Computed values

In2AlP2As in P3m1 / PET-MAD-S 1.6 (machine-learned potential) / average volume per atom 25 Å^3/atom